DFT results

Re2TcO6 (P-31m) / r2SCAN+U / computed direct band gap: 0.27 eV